Simulation summary

[DFT (PBEsol)] TaGa₂Al, (100)-oriented film, about 8 Å thick, with Tl for the outermost Al: WF = 4.42 eV
[HSE06 hybrid DFT] TiSn4S10, Cl substituting for S (site 1 of 5) in a sheet, 5% Cl: WF = 5.58 eV
[DFT (PBE)] InS (indium monosulfide) in Pnnm, #58, (010) slab, 21.4 Å film: WF = 4.44 eV
[DFT (PBEsol)] (100)-oriented TiTaSi₂ surface in Immm, #71, 7.1 Å film: WF = 4.09 eV
[DFT (PBEsol)] (001)-oriented WNbSi₄ surface in I4₁/amd, #141, 4.0 Å film: WF = 4.43 eV
[DFT (PBEsol)] (110)-oriented L10 CoNi surface, 5.1 Å film: WF = 4.88 eV
[DFT (PBEsol)] W₂Mo₅, (0001)-oriented film, about 13 Å thick ({111} on the underlying cubic axes), with Ta for the outermost Mo: WF = 3.70 eV
[DFT (PBEsol)] (010)-oriented IrPtSi₂ surface in Pmc2₁, #26, 12.0 Å film: WF = 4.76 eV
[DFT (PBE)] (010)-oriented TiTaAl₄ surface in Amm2, #38, 7.9 Å film: WF = 4.33 eV
[DFT (PBEsol)] (101̄0)-oriented NiPt surface in R3̄m, #166, 5.4 Å film: WF = 5.15 eV
[DFT (PBE)] (001)-oriented IrPd₂NiGe₂ surface in P4̄m2, #115, 6.4 Å film: WF = 4.63 eV
[DFT (PBE)] (101̄0)-oriented NaNbS₂ surface in P6₃/mmc, #194, 11.8 Å film: WF = 4.10 eV
[r2SCAN meta-GGA] (110)-oriented IrNiCuAl₃ surface in P4mm, #99, 6.3 Å film: WF = 4.86 eV
[r2SCAN meta-GGA] Fe₃Sn, (0001)-oriented film, about 8 Å thick: WF = 4.57 eV
[r2SCAN meta-GGA] WPt in Pmma, (001) surface, 19.9 Å film: WF = 5.21 eV
[DFT (PBE)] MoN (molybdenum mononitride) in I4/mmm, #139, (101) slab, 5.5 Å film: WF = 4.47 eV; vs experiment: MoN (phase not stated): work function 5.33 eV (capacitor top electrode material)
[DFT (PBE)] (010)-oriented ZrTiNbN₃ surface in Imm2, #44, 8.8 Å film: WF = 2.70 eV
[DFT (PBE)] (010)-oriented TiW surface in Cmmm, #65, 11.3 Å film: WF = 4.64 eV
[DFT (PBEsol)] (111)-oriented fluorite-type platinum dialuminide surface, 3.4 Å film: WF = 4.38 eV
[DFT (PBE)] (010)-oriented CoCuSi₂ surface in Pmn2₁, #31, 15.5 Å film: WF = 4.57 eV
[optB86b-vdW] HfSTe in P3m1, #156, freestanding sheet, 3 layers (remark: doubtful): WF = 4.80 eV
[DFT (PBE)] ordered Ta₀.₈Nb₀.₂C, (100)-oriented film, about 9 Å thick ({211} on the underlying cubic axes), with Ti for the outermost Ta: WF = 3.98 eV
[DFT-LDA] WP₂ (tungsten diphosphide) in Cmc2₁, #36, (010) slab, 5.6 Å film: WF = 5.23 eV
[r2SCAN meta-GGA] (112̄0)-oriented V₂CAs surface in P6₃/mmc, #194, 6.1 Å film: WF = 4.57 eV
[DFT (PBEsol)] (112̄0)-oriented NiAs-type lanthanum monoiodide surface, 4.0 Å film (remark: doubtful: the cell's symmetry or starting geometry may have kept it from a lower structure): WF = 2.61 eV
[DFT-LDA] (112̄0)-oriented PbGeCSi surface in P3m1, #156, 5.7 Å film: WF = 4.98 eV
[DFT (PBEsol)] FeF₂ (iron(II) fluoride) in P4₂/mnm, #136, (001) slab, 4.2 Å film (remark: not the ground state): WF = 4.10 eV
[DFT (PBEsol)] Ta2BP in R-3m, (11-20) surface, 8.3 Å film: WF = 4.48 eV
[DFT (PBE)] TaMoS2Se2, neutral Mo-on-Se antisite in a sheet, 36-atom cell (remark: doubtful): WF = 5.55 eV
[RPBE] TaNbC2 in P-6m2, (11-20) surface, 9.1 Å film: WF = 3.43 eV
[DFT (PBEsol)] (110)-oriented TiRhCoAl surface in P4mm, #99, 4.2 Å film: WF = 4.65 eV
[r2SCAN meta-GGA] (001)-oriented TiNbN₂ surface in I4₁/amd, #141, 4.3 Å film: WF = 2.69 eV